Simulation summary

compound; symmetry; method; result
Sr₃Zn₄Si₄; Immm, no. 71; r2SCAN; "Sr 4d partial density of states at the Fermi level per eV per Sr atom 0.46; Zn 3d partial density of states at the Fermi level per eV per Zn atom 0.010; Si 3p partial density of states at the Fermi level per eV per Si atom 0.26"
TaVW₃; Cmcm, no. 63; r2SCAN; "occupation n_5d per Ta atom 4.1; occupied Ta 5d band centre relative to EF -2.31 eV; occupation n_3d per V atom 3.9; occupied V 3d band centre relative to EF -1.59 eV; occupation n_5d per W atom 5.0; occupied W 5d band centre relative to EF -2.33 eV"
CuPO₃F·2H₂O; P2₁/c, no. 14; r2SCAN+U+rVV10; "average Bader charge of Cu 1.33 e; average Bader charge of H 0.65 e; average Bader charge of P 3.90 e; average Bader charge of O -1.39 e; average Bader charge of F -0.84 e"
C6H6BiCl4N3; P-1; r2SCAN+rVV10; "hole mass along an axis tilted 4° from [011̄] 2.7 m_0; effective mass of holes at 5° to the bc-plane normal 16 m_0; hole mass along an axis tilted 17° from [011] 30 m_0"
Rb₂ClF₆; I4/mmm, no. 139; r2SCAN; average volume per atom 17.6 Å^3/atom
Ti₈Al₄CN₃; P3̄m1, no. 164; r2SCAN; "interband contribution to ε2 at 3 eV 14; interband contribution to ε2 at 5 eV 15"
Nb₃CSb; Cmcm, no. 63; r2SCAN; "abs. cross section per particle volume (small sphere in water, 400–700 nm) 13 μm²/μm³; abs. cross section per particle volume (small sphere in water, 700–1350 nm) 4.9 μm²/μm³"
CaGa₂S₄ (calcium gallium sulfide); P2₁/c, no. 14; r2SCAN; "energy above hull (E_hull) 0.0 meV per atom; E_coh per atom 4.11 eV per atom; volumetric mass density 3.21 g/cc"
KNa₂Ag₃P₂; R3̄m, no. 166; r2SCAN; E_form -0.37 eV per atom
BaAu₂GaGe; P4/nmm, no. 129; r2SCAN; "Drude plasma frequency 4.56 eV; root-mean-square Fermi velocity 6.34 ×10⁵ m/s; bulk resistivity × electron mean free path 16.0 ×10⁻¹⁶ Ω m²; minimum plasma frequency 3.89 eV; largest principal value of ωp 4.86 eV; ρλ product along the best axis 13.5 ×10⁻¹⁶ Ω m²"
Ca₃Ir₂Cu₂Si₄; Immm, no. 71; r2SCAN; E_form -0.72 eV per atom
Ba₂Ce₃O₈; C2/m, no. 12; r2SCAN; E(VB) − E(VB−1) 0.00 eV